DFT results

compound, case, method, remark, result
Fe at the Σ5 (210)[001] symmetric tilt grain boundary in bcc Mo, "substituting for Mo 1.0 Å from the boundary plane, one solute atom per 0.89 nm²", r2SCAN meta-GGA, this method missed its lab check, "ΔE_seg (bulk Mo substitutional reference, negative = exothermic segregation) -0.33 eV"
antimony at the coincidence boundary joining the (110) planes of molybdenum and body-centred cubic tantalum, "interfacial solute density of one atom per 0.63 nm², 9:8 surface cells in coincidence at 19.5°, tantalum layer strained by 1.1% and 1.1%", RPBE, "not checked against measurements; an idealized interface, with no sites tried inside the Ta; an atom of the conductor has entered the other material", "E_seg at the most favorable segregation site, relative to a substitutional site in bulk Mo (negative if bound) -0.28 eV"
Pd at the coincidence interface of Mo(110) with N-terminated TiN(111), "one solute atom per 0.98 nm², matched at 14:13 surface cells, rotated by 0.8°, TiN strained by 0.2% and -2.7%", DFT (PBEsol), "not checked against measurements; an idealized interface, with no sites tried inside the TiN", "E_seg at the most favorable segregation site, relative to a substitutional site in bulk Mo (negative if bound) -0.79 eV"